Simulation summary

Formula	System	Theory	Calculated gap of the thin slab with its surface states (before the step) [eV]	Highest occupied level of the slab (before the step, relative to vacuum) [eV]	Lowest unoccupied level of the slab (before the step, relative to vacuum) [eV]	Calculated gap of the thin slab with its surface states (at the transition state) [eV]	Calculated gap of the thin slab with its surface states (with the products adsorbed) [eV]
β-Si3N4(0001) with 6.0 NH2 and 6.0 NH per nm²	etch step (*N)2(*NH)ZrF + H2O(g) → (*N)2ZrF(OH)···*NH2 (H2O adding across the Zr-N back bond (to *NH); Zr in place of the reacting Si atom; the site also has a dative bond to *NH), 1.50 nm² cell	HSE06-D3(BJ)//r2SCAN+rVV10	4.34	-5.15	-0.80	4.40	4.40